DFT results

Calculations on ferroelectric LiNbO₃ (R3c, rhombohedral) (initial structure: R3c) with MACE-MPA-0 (machine-learned potential) yield an energy per atom referenced to the R3̄c structure of -33.91 meV/atom.

With LDA (VWN), we obtain for cubic LaAlO₃ (remark: doubtful: it includes the strain energy of another functional's geometry) an energy per atom referenced to the R3̄c structure of 2.35 meV/atom.